{"compound": "BaBiTaO6", "space_group": "P-31c", "method": "r2SCAN", "Ba 5p orbital occupancy per atom": 6.0, "normalized first moment of the occupied Ba 5p projected density of states about the VBM [eV]": -9.78, "Bi 6s orbital occupancy per atom": 1.0, "normalized first moment of the occupied Bi 6s projected density of states about the VBM [eV]": -8.09, "Bi 6p orbital occupancy per atom": 1.0, "normalized first moment of the occupied Bi 6p projected density of states about the VBM [eV]": -3.64}